gaseous SiHI2 (name: diiodosilyl radical) was studied in B2GP-PLYP-D3(BJ)//ωB97X-D3(BJ), where its adiabatic ionization energy equals 7.32 eV.

gaseous In(nPr) (name: propylindium) was studied in ωB97M-V//ωB97X-D3(BJ) (remark: not checked against measurements), where its adiabatic ionization energy equals 6.89 eV.